DFT results

DFT-r2SCAN gives an O atom (neighbours Zn at 2.04 Å (which has 4 O), In at 2.08 Å (5 O), Zn at 2.09 Å (4 O), In at 2.11 Å (5 O); 2.75 Å from the defect) at an O vacancy (charge 0; the missing O was bonded to 2 In and 1 Zn; nearest metals Zn at 1.7 Å, In at 1.8 Å, In at 2.2 Å, Zn at 2.7 Å and Zn at 3.1 Å) in a-InGaZnO$_{4}$ (remark: not checked against measurements; a learned potential made the glass; with the core hole its sign may differ) an initial-state O 1s binding-energy shift (relative to its element's mean in the defect-free film) of -0.09 eV and an initial-state O 1s binding-energy shift (relative to the same atom without the defect) of 0.34 eV.